DFT results

Compound & Space group & Theory & Theoretical band gap [eV] \\
\hline
Zn$_5$S$_3$SeTe & Imm2 & HSE06 & 1.97 \\
CdZn$_2$HgSeTe$_3$ & Cm & sX-LDA & 0.92 \\
Rb$_2$YScS$_4$ & P$\bar{3}$m1 & HSE03 & 2.84 \\
Sr$_4$Sb$_3$AsH$_4$ & Cm & ωB97X & 4.79 \\
TaTiMoP$_3$ & R3 & LDA & 0.00 \\
Ti$_3$As$_4$ & Pnma & HSE06 & 0.00 \\
SiGe$_3$O$_8$ & P$\bar{4}$ & r²SCAN+D3(BJ) & 4.97 \\
CGe2Si5 & P3m1 & rSCAN & 0.00 \\